Computed values

[r²SCAN] amorphous In-Ga-O with In:Ga = 2:1, Ga atom (bonded to 4 O; to 5 O without the defect; 2.08 Å from the defect) at an O vacancy (charge +2; the missing O was bonded to 2 In and 1 Ga; nearest metals Ga at 2.1 Å, In at 2.3 Å, In at 2.4 Å, In at 3.4 Å and In at 3.6 Å) (remark: not checked against measurements; a learned potential made the glass; without the cell's charged background, about 0.2 eV higher per unit of positive charge; with the core hole its sign may differ): initial-state ΔBE(Ga 1s) vs. the Ga mean in the defect-free film = 0.30 eV, initial-state Ga 1s core-level binding energy shift relative to the same atom in the defect-free structure = 0.17 eV
[r2SCAN+rVV10] OH-terminated α-cristobalite SiO2(101) bearing 4.9 single Si–OH groups per square nanometer, O atom (in C9H17N2O3Ti; bonded to 2 O) of the adsorbed product of the step O-Ti(C5H5)(NMe2)2* + O3 → O-Ti(NMe2)2(C5H5O3)* (earlier: TiCp(NMe2)3 binds at O-H and loses NMe2 as HNMe2), surface coverage 0.61 nm⁻² (remark: the product may have lower forms): O-O bond length (min) = 1.44 Å, largest bond length d(O–O) = 1.45 Å, vertical position with respect to the top non-H surface atom prior to adsorption = 2.9 Å
[HSE06] cubic yttrium sesquioxide (No. 206), pair made of a substitutional silicon impurity at the yttrium site and the oxygen self-interstitial (Si_Y–O_i), ground-state structure at each charge state q (remark: the pair may not be bound; not checked against measurements): charge-state transition level (3-/1-) referenced to the VBM = 5.28 eV, ∂(ε(-1/-3) − E_VBM)/∂P = 20 meV/GPa, pressure coefficient of the depth of the (-1/-3) charge transition level below the conduction band edge = 9 meV/GPa
[r²SCAN] Ag at the symmetric [1-100] tilt grain boundary with (11-22) boundary plane in hcp Ru, most open Ru substitutional site, solute coverage 1/0.95 nm⁻² (remark: this method missed its lab check): segregation energy relative to a substitutional site in bulk Ru (negative = favorable segregation) = -0.47 eV
[r2SCAN+rVV10] otherwise H-covered Si(110), band of the Ge-H stretch of GeH3 bonded to Ge (mixed with the Si-H stretch of SiH bonded to three Si; 2 modes per cell) at the reacting site after the step Ge2H6(g) → GeH3* + GeH3* (at two bonded surface atoms (bare Ge and bare Ge)), 1.3 nm² cell (remark: the product may have lower forms): bond length averaged over the stretching bonds = 1.524 Å, bond-parallel Cartesian force constant k∥ between the two bonded atoms = 16.1 eV/Å², relative contribution of the named vibration to the band = 75 %
[PBEsol on r2SCAN geometries] hexagonal Ti2AlN (No. 194), vacancy-mediated migration of antimony, substitutional on the Al site, paired with V_Al (remark: the same calculation in r2SCAN missed its lab check; diffusion in real samples may be far faster): equilibrium-vacancy diffusion activation energy with μ_Al set to bulk Al = 3.57 eV
[HSE06] V_Si near the interface in SiO2/4H-SiC model 3, with SiO2 on both polar faces, in 4H-SiC, 3.2 Å from interface 1 on the Si face (0001) facing SiO2, bonded to 4 C (remark: one site in one model; this method missed its lab check): isotropic C-13 hyperfine coupling of the atom with the most spin at charge state -2 = 62.5 MHz
[rev-vdW-DF2] the reaction Ni(acac)* → Ni* + acac* on Si-terminated NiSi2(111), acac: acetylacetonate: breaking Ni-C bond distance at the TS = 2.97 Å, ν_imag of the transition state (magnitude, slab frozen) = 35 cm-1, transition-state net Bader charge of the adsorbate = -1.54 e
[HSE06] rhombohedral aluminium trifluoride, substitutional carbon impurity at the fluorine site (C_F): max. stable charge state q = 5 e
[HISS] monoclinic hafnium(IV) oxide (No. 14), pair made of a substitutional lanthanum impurity at the hafnium site and the copper interstitial (La_Hf–Cu_i), spin magnetic moments of 1 and 0 μB in charge states +1 and 0, respectively: offset ΔQ of the potential energy curve minima for charge states +1 and 0 = 6.47 amu^½ Å, largest shift in atomic position between the relaxed +1 and 0 charge states = 0.66 Å
[r2SCAN+rVV10] antipolar orthorhombic Pbca HfO2 with an uncompensated oxygen-vacancy concentration of 3.12% of O sites, in its most stable orientation for a coherent match to the (001) plane of the polar polymorph under -2% biaxial strain, Hf32O62 supercell (remark: not checked against measurements): shortest cell edge in the pseudocubic setting = 4.915 Å, pseudocubic lattice parameter bpc, with apc ≤ bpc ≤ cpc = 5.126 Å, length of the longest pseudocubic cell edge = 5.220 Å
[HSE06] tetragonal rutile tin(IV) oxide, pair made of a substitutional antimony impurity at the tin site and a substitutional zinc impurity at the tin site (Sb_Sn–Zn_Sn), charge +1, spin 1, about C1 symmetry, nucleus: O with 2 Sn at 2.17 to 2.18 Å and 1 Zn at 2.22 Å, 2.9 Å from the atom with the most spin: ¹⁷O HFC principal value Aii (lowest in magnitude) = 40.7 MHz, ¹⁷O HFC principal value Aii (second largest in magnitude) = 42.6 MHz, largest-magnitude principal value of the ¹⁷O hyperfine tensor = -158 MHz, core contribution to the ¹⁷O Fermi contact term = 58.0 MHz